Calculated properties

compound & system & functional & calculated largest eigenvalue gap in the neighborhood of the Fermi level [eV] & calculated E$_{LUMO}$ − E$_{HOMO}$ [eV] \\
\hline
brownmillerite dicalcium aluminate & substitutional As impurity at the O site (As$_{\mathrm{O}}$) (site 1 of 3), 10% As & LDA & 1.727 & 0.000 \\